DFT results

[DFT-r2SCAN] LaSr2F8(001) surface (space group Immm), 6.1 Å film: average DOS within approximately ±0.2 eV of the Fermi level = 1.034 states/eV per atom
[DFT-r2SCAN] ordered NbAs0.5P0.5 (space group C2), W-on-Nb substitution (site 3 of 5), 1 in 16: a-axis lattice constant = 10.74 Å, b lattice parameter = 11.56 Å, c = 4.801 Å, mean dopant-site bond length (CN = 6) = 2.549 Å, lattice volume change on a per-atom basis = -0.691 %
[PET-OMat-S (machine-learned potential)] Ag3CuP4Se4 (space group Pm): formation enthalpy = -0.07 eV per atom
[DFT (LDA)] HCuTlSeO5 (space group P21/m), Pb substituting for Tl, 1 in 4 (remark: not the ground state): net magnetic moment of the simulation cell (spin only) = 1 Bohr magnetons, maximum site-projected spin moment = 0.212 Bohr magnetons
[DFT-PBEsol] ordered Hf0.5Ti0.5N (space group P-3m1): average DOS within approximately ±0.4 eV of the Fermi level = 0.351 states/eV per atom
[DFT-PBEsol] MnIrCoGe (space group F-43m): B0 = 235 GPa
[DFT-HSE06] RbMnO4 (space group Pnma), (001) surface, 3.8 Å film: average nearest-neighbor distance = 1.809 Å, film thickness (nucleus to nucleus) = 2.652 Å, smallest interatomic separation = 1.574 Å
[PET-OMat-S (machine-learned potential)] MoNb2Si (space group P42/mmc): B0 = 197 GPa
[DFT-r2SCAN] Hf4CuGa (space group P4/mcc), (101) surface, 8.1 Å film: average DOS within approximately ±0.2 eV of the Fermi level = 0.923 states/eV per atom
[DFT-r2SCAN] Pb2Na3Cl8 (space group P-1): volume per atom = 28.4 Å³ per atom
[PBEsol+SOC] Mg3Tb (space group Fm-3m), (110) surface, 5.1 Å film: surface energy = 0.87 J/m2
[SevenNet-l3i5 (machine-learned potential)] ordered Cd0.5Hg0.5O(11-20) surface (space group R-3m), 3.5 Å film: surface energy = 0.28 J/m2
[DFT-PBEsol] FeCo5Zn2 (space group I4/mmm), (100) surface, 9.8 Å film: net magnetic moment μ = 1.23 μB per atom
[DFT-r2SCAN] Sc4CuAg5 (space group Cmmm): B0 = 94 GPa
[DFT-HSE06] GaCuZr4(101) surface (space group P4/mcc), 8.1 Å film (remark: doubtful: it includes the strain energy of another functional's geometry): surface energy = 1.68 J/m2
[DFT-r2SCAN] ordered In0.6Ga0.4N (space group Imm2), neutral In vacancy (site 2 of 2), 30-atom cell, from the pure elements: ΔEf = 5.95 eV
[BEEF-vdW] Cu4Ni3Co (space group P-4m2): average DOS within approximately ±0.4 eV of the Fermi level = 1.020 states/eV per atom, electron spin polarization in an energy window around EF = -55.51 %, maximum site-projected spin moment = 1.602 Bohr magnetons
[DFT-PBEsol] Co3Si7 (space group Im-3m): isotropic shear modulus μ (Hill approximation) = 118.7 GPa, VRH Young's modulus = 294.0 GPa, stiffness matrix element C11 = 355.9 GPa, stiffness matrix element C12 = 102.4 GPa, stiffness matrix element C44 = 113.7 GPa
[DFT-r2SCAN] Au2Pd2V(110) surface (space group I4/mmm), 3.9 Å film: average DOS within approximately ±0.2 eV of the Fermi level = 0.904 states/eV per atom
[mBJ] AgZn2F5 (space group Cmcm): calculated energy band gap = 4.14 eV
[N12] TiTa3W2N6 (space group P3m1): average DOS within approximately ±0.4 eV of the Fermi level = 0.378 states/eV per atom, maximum site-projected spin moment = 0.000 Bohr magnetons
[DFT-PBEsol] Al2NiRh(110) surface (space group Fm-3m), 12.4 Å film: workfunction = 4.89 eV
[DFT-PBEsol] Ti11Sb5 (space group C2), Bi-on-Sb substitution (site 1 of 2), 1 in 10: average DOS within approximately ±0.4 eV of the Fermi level = 1.059 states/eV per atom
[rVV10] AlICl6 (space group P21), Br-on-I substitution, 1 in 6: calculated maximum gap around the Fermi energy = 1.354 eV, calculated occupied-unoccupied gap = 1.354 eV
[DFT-r2SCAN] Bi2CaS4 (space group R-3m), two-dimensional (2D) nanosheet, 2 layers: ionisation energy = 6.47 eV
[r²SCAN+rVV10+SOC] TaSnTiS6 (space group Cm), two-dimensional (2D) nanosheet, 2 layers: calculated energy band gap = 0.00 eV
[DFT-r2SCAN] BiY2SbO8(010) surface (space group Cmmm), 10.8 Å film: ionisation energy = 7.13 eV
[PET-OMat-S (machine-learned potential)] Cs2SnBrI3 (space group Immm): volume per atom = 51.8 Å³ per atom
[PET-OMat-S+D3(BJ) (machine-learned potential)] Cd3ZnHg2S2Se4 (space group P1): formation enthalpy = -0.47 eV per atom
[DFT-r2SCAN] A15 Nb3Ge (space group Pm-3n), Ir-on-Ge substitution, 25% Ir: a-axis lattice constant = 5.143 Å, mean dopant-site bond length (CN = 12) = 2.898 Å, lattice volume change on a per-atom basis = -0.228 %
[BEEF-vdW] Ti6N (space group P-31m): average DOS within approximately ±0.4 eV of the Fermi level = 0.992 states/eV per atom
[DFT-r2SCAN] ordered Hf2.5Ti2.5Ge3 (space group Amm2), neutral Hf vacancy (next to 5 Ge, 6 Hf and 4 Ti), 32-atom cell, from the pure elements: ΔEf = 3.08 eV